{"compound": "AuVO3", "space_group": "R-3", "method": "GGA-PBEsol", "mh* (harmonic average over directions) [m_0]": 1.588, "largest normal-mode wavenumber at the simulation cell's Brillouin-zone center [1/cm]": 751.2}
{"compound": "MgCu5", "space_group": "P6/mmm", "method": "SevenNet-0 (machine-learned potential)", "frequency of the lowest Γ-point optical mode (negative values denote imaginary frequencies) [1/cm]": -37.86}